Calculations on the gas-phase reaction Zn(C5Me5)2 → Zn(C5Me5) + C5Me5 with PBE0-D3(BJ) yield a minimum Zn-C distance to the leaving ligand in the reactant of 1.982 Å, a maximum Zn-C distance to the leaving ligand in the reactant of 3.256 Å, a total Wiberg-Mayer bond order to the dissociating ligand of 0.65, a relaxed bond force constant k_relaxed for the bond that dissociates of 184 N/m, a QTAIM charge of the leaving ligand in the reactant of -0.43 e and a vertical electronic dissociation energy (unrelaxed fragments) of 279 kJ/mol. With PBE0-D3(BJ), we obtain for the gas-phase reaction ZnCl2(C2H4) → ZnCl2 + C2H4 (remark: a ligand is only loosely held) a minimum Zn-C distance to the leaving ligand in the reactant of 2.581 Å, a maximum Zn-C distance to the leaving ligand in the reactant of 2.585 Å, a total Wiberg-Mayer bond order to the dissociating ligand of 0.13, a QTAIM charge of the leaving ligand in the reactant of 0.11 e and a vertical electronic dissociation energy (unrelaxed fragments) of 52 kJ/mol.